| Crystal | Symmetry | System | Theory | Result |
|---|---|---|---|---|
| Ni6AgAuZn4 | I4/mmm | fixed Pd6AgAuZn4 cell | HSE06 | theoretical bandgap energy 0.0 eV |
| Ti8NiHg3 | P4/mmm | - | r2SCAN | density of electronic states g(E) within roughly 0.4 eV on either side of the Fermi level 0.879 states/eV per atom |